Simulation summary

Within DFT (r2SCAN), Ce2PoO2 (I4/mmm) is found to have an other spins edge below the valence band top of 1.10 eV and an other spins edge above the conduction band bottom of 0.61 eV. Within r2SCAN+U, Rb2Cr2O(AsO4)2 (Pnma) is found to have an other spins edge below the valence band top of 0.12 eV and an other spins edge above the conduction band bottom of 0.04 eV. Within r2SCAN+rVV10, Rb2NpPuS4 (P2/m) is found to have an other spins edge below the valence band top of 2.28 eV and an other spins edge above the conduction band bottom of 0.80 eV. Within r2SCAN+U, K2CrF6 (P63mc) is found to have an other spins edge below the valence band top of 1.54 eV and an other spins edge above the conduction band bottom of 1.47 eV. trigonal NaCuPuCl<sub>6</sub> (#163) was studied in r2SCAN+U+rVV10, where its other spins edge below the valence band top equals 0.23 eV and its other spins edge above the conduction band bottom equals 1.23 eV. Within r2SCAN+rVV10, Rb2HgPaCl6 (R3) is found to have an other spins edge below the valence band top of 1.74 eV and an other spins edge above the conduction band bottom of 0.37 eV. monoclinic Rb<sub>3</sub>Np<sub>2</sub>PuSe<sub>6</sub> (#12) was studied in r2SCAN+rVV10, where its other spins edge below the valence band top equals 1.58 eV and its other spins edge above the conduction band bottom equals 0.82 eV. Mg30ZnFeO32 (P4/mmm) was studied in r2SCAN+U, where its other spins edge below the valence band top equals 0.99 eV and its other spins edge above the conduction band bottom equals 0.11 eV. K3GdSi2O7 (P63/mcm) was studied in DFT (r2SCAN), where its other spins edge below the valence band top equals 0.03 eV and its other spins edge above the conduction band bottom equals 0.01 eV. Within r2SCAN+U, TlZnCrF6 (P312) is found to have an other spins edge below the valence band top of 0.68 eV and an other spins edge above the conduction band bottom of 0.93 eV. Within r2SCAN+U, NaTiVF6 (C2/c) is found to have an other spins edge below the valence band top of 0.55 eV and an other spins edge above the conduction band bottom of 0.63 eV. Within r2SCAN+rVV10, monoclinic C<sub>4</sub>H<sub>6</sub>Cl<sub>2</sub>CuN<sub>2</sub>O<sub>2</sub> (#7) is found to have an other spins edge below the valence band top of 0.29 eV and an other spins edge above the conduction band bottom of 1.09 eV. triclinic C<sub>17</sub>H<sub>14</sub>ClCuN<sub>5</sub>O<sub>2</sub> (#2) was studied in r2SCAN+rVV10, where its other spins edge below the valence band top equals 0.08 eV and its other spins edge above the conduction band bottom equals 0.78 eV. Within r2SCAN+U, monoclinic Rb<sub>2</sub>Ca<sub>2</sub>NpO<sub>6</sub> (#12) is found to have an other spins edge below the valence band top of 0.14 eV and an other spins edge above the conduction band bottom of 0.14 eV. Within r2SCAN+U, tetragonal SrAgCu<sub>2</sub>F<sub>8</sub> (#82) is found to have an other spins edge below the valence band top of 0.09 eV and an other spins edge above the conduction band bottom of 1.88 eV. Within r2SCAN+U, KLiPuO3 (P21/m) is found to have an other spins edge below the valence band top of 1.68 eV and an other spins edge above the conduction band bottom of 1.21 eV. Within r2SCAN+rVV10, triclinic C<sub>16</sub>H<sub>26</sub>Cl<sub>2</sub>CoN<sub>2</sub>O<sub>2</sub> (#2) is found to have an other spins edge below the valence band top of 0.05 eV and an other spins edge above the conduction band bottom of 1.64 eV. Within r2SCAN+rVV10, monoclinic CH<sub>6</sub>O<sub>8</sub>P<sub>2</sub>Pu (#14) is found to have an other spins edge below the valence band top of 0.62 eV and an other spins edge above the conduction band bottom of 0.95 eV. Within r2SCAN+U, orthorhombic Fe<sub>2</sub>OF<sub>3</sub> (#38) is found to have an other spins edge below the valence band top of 1.43 eV and an other spins edge above the conduction band bottom of 2.31 eV. Na3Mn2US6 (C2/m) was studied in DFT (r2SCAN), where its other spins edge below the valence band top equals 0.00 eV and its other spins edge above the conduction band bottom equals 0.34 eV. Within DFT (r2SCAN), LiPuHfS4 (Imma) is found to have an other spins edge below the valence band top of 1.82 eV and an other spins edge above the conduction band bottom of 0.19 eV. Within r2SCAN+U, orthorhombic Ca<sub>2</sub>CuF<sub>6</sub> (#64) is found to have an other spins edge below the valence band top of 0.19 eV and an other spins edge above the conduction band bottom of 2.70 eV. Within DFT (r2SCAN), orthorhombic Na<sub>2</sub>HgF<sub>6</sub> (#58) is found to have an other spins edge below the valence band top of 0.75 eV and an other spins edge above the conduction band bottom of 4.21 eV. trigonal KPbCeBr<sub>6</sub> (#163) was studied in r2SCAN+U, where its other spins edge below the valence band top equals 1.07 eV and its other spins edge above the conduction band bottom equals 0.83 eV.